{"compound": "hexagonal B6Rh9Y2", "space_group": "P6/mmm, #191", "method": "r²SCAN", "single-crystal elastic constant C11 [GPa]": 350, "single-crystal elastic constant C12 [GPa]": 154, "single-crystal elastic constant C13 [GPa]": 129, "single-crystal elastic constant C33 [GPa]": 457, "single-crystal elastic constant C44 [GPa]": 103}
{"compound": "K2CePaS4", "space_group": "P2/m", "method": "r2SCAN+rVV10", "ΔHf [eV atom⁻¹]": -1.92}
{"compound": "orthorhombic CsCuSe4", "space_group": "P212121, #19", "method": "r2SCAN+rVV10", "G-modulus [GPa]": 12.1, "elastic modulus [GPa]": 30.0, "Poisson's ratio": 0.24, "D_calc [g cm⁻³]": 4.95, "inverse volume compressibility [GPa]": 17.5, "universal elastic anisotropy index": 1.5}
{"compound": "monoclinic Pd5Pt2Zn4", "space_group": "C2/m, #12", "method": "r²SCAN", "imaginary part of the dielectric constant due to interband transitions at 0.5 eV": 69, "imaginary part of the dielectric constant due to interband transitions at 0.75 eV": 41, "imaginary part of the dielectric constant due to interband transitions at 1 eV": 34, "imaginary part of the dielectric constant due to interband transitions at 1.25 eV": 29, "imaginary part of the dielectric constant due to interband transitions at 1.5 eV": 24, "imaginary part of the dielectric constant due to interband transitions at 2 eV": 17}
{"compound": "CsUPo2", "space_group": "P63/mmc", "method": "r2SCAN+rVV10", "ΔHf [eV atom⁻¹]": -0.99}
{"compound": "orthorhombic Ba2Cu3O6", "space_group": "Fmmm, #69", "method": "r²SCAN", "free-carrier plasma frequency [eV]": 0.65, "rms band velocity at the Fermi level [×10⁵ m/s]": 0.65, "ρλ [×10⁻¹⁶ Ω m²]": 82.3, "smallest principal plasma frequency [eV]": 0.52, "maximum plasma energy ħω_p [eV]": 0.84, "figure of merit ρλ along the optimal transport axis [×10⁻¹⁶ Ω m²]": 57.2}
{"compound": "cubic CuIrSnZr", "space_group": "F-43m, #216", "method": "r²SCAN", "convex hull distance ΔE_hull [meV atom⁻¹]": 97, "cohesive energy [eV atom⁻¹]": 5.52, "D_calc [g cm⁻³]": 11.43, "ΔHf (incl. SOC) [eV atom⁻¹]": -0.519}
{"compound": "orthorhombic Cu2In5La", "space_group": "Immm, #71", "method": "r²SCAN", "ΔHf [eV atom⁻¹]": -0.29}
{"compound": "triclinic Br8CsKTi2", "space_group": "P-1, #2", "method": "r2SCAN+U+rVV10", "hole mass mh at 10 degrees from [11−1] [mₑ]": 6.8, "hole mass mh at 29 degrees from [111] [mₑ]": 9.3, "hole mass mh at 25 degrees from [1−11] [mₑ]": 19}
{"compound": "PbFCl-type FNdS", "method": "r²SCAN", "electron effective mass [mₑ]": 0.40}
{"compound": "monoclinic CuLa3Pt", "space_group": "C2/m, #12", "method": "r²SCAN", "5d-projected electron count per La site in the occupied bands": 2.2, "La 5d-band center vs. EF (occupied states) [eV]": -1.68, "4f-projected electron count per La site in the occupied bands": 0.1, "La 4f-band center vs. EF (occupied states) [eV]": -1.80, "5d-projected electron count per Pt site in the occupied bands": 8.9, "Pt 5d-band center vs. EF (occupied states) [eV]": -3.54}
{"compound": "tetragonal HgPd6Th", "space_group": "P4/mmm, #123", "method": "r²SCAN", "DOS at the Fermi level (SOC included) [per eV per atom]": 0.41}